Computed values

Formula	Space group	Method	Mean electron mass [m_e]
strontium bismuth gallium sulfide SrBiGaS4	P21/m	r2SCAN+rVV10	0.80